Computed values

[DFT-HSE06] rhombohedral AgK3Br4 in R3m: calculated VBM–CBM gap = 4.09 eV
[DFT-r2SCAN] orthorhombic V3CAs in Cmcm: imaginary part of the interband dielectric function averaged over 800–2500 nm = 44.4, average 700–1350 nm optical absorption per particle volume for a small spherical nanoparticle in water = 4.4 μm² per μm³, average 400–700 nm optical absorption per particle volume for a small spherical nanoparticle in water = 15.8 μm² per μm³
[DFT-r2SCAN] monoclinic MgSb2O4 in P21/c: average electron effective mass = 0.92 m_0
[G₀W₀@r2SCAN] trigonal YLi3As2 in P-3m1: smallest direct quasiparticle gap from G0W0 on top of r2SCAN = 2.04 eV, difference between the direct and fundamental band gaps (G0W0 from r2SCAN) = 1.07 eV
[r2SCAN+rVV10] K2Cu2Te5 in Cmcm: highest Γ-point phonon frequency without LO–TO splitting = 180 cm⁻¹, minimum optical vibrational frequency = 34 cm⁻¹, ν(K) for oscillation in unison with its own images = 109 cm⁻¹
[DFT-PBEsol] rhombohedral Y5Ca3As4 in R-3m: net magnetic moment μ = 0.00 μB per atom
[r2SCAN+U] AlTiO3 in Pnma: r2SCAN+U lattice heat capacity per unit volume at 298 K in the harmonic approximation = 3.20 MJ/(m³·K)
[DFT-r2SCAN] rhombohedral Cu5Y6Ca3Si5 in R3m: V/N = 24.1 Å3/atom